{"formula": "CdBeSe2", "sg": "P-4m2", "xc": "r2SCAN+rVV10", "electrons' least distance to the next band, among the states near their edge [eV]": 1.22, "electron mass in the lightest direction [mₑ]": 0.17, "electron mass in the heaviest direction [mₑ]": 0.21, "distance from the electrons' edge to the other spin's [eV]": 0.00, "electrons' distance to the next band at their edge [eV]": 1.30, "holes' least distance to the next band, among the states near their edge [eV]": 0.00}
{"formula": "orthorhombic bismuth iron oxide", "xc": "r2SCAN+U+rVV10", "electrons' least distance to the next band, among the states near their edge [eV]": 0.01, "electron mass in the lightest direction [mₑ]": 1.83, "electron mass in the heaviest direction [mₑ]": 2.07, "distance from the electrons' edge to the other spin's [eV]": 0.00, "electrons' distance to the next band at their edge [eV]": 0.03, "holes' least distance to the next band, among the states near their edge [eV]": 0.00}